First-principles data

Compound & Case & Functional & Remark & Work function Φ at 7.6 nm⁻² [eV] & Layer-averaged Bader charge of the adsorbates at a surface density of 7.6 nm⁻² [e] \\
\hline
NH3 adsorbed on Ru(10-11) & lateral cell area: 0.93 nm² & rev-vdW-DF2 & at best metastable in rev-vdW-DF2 & 2.33 & -0.03 \\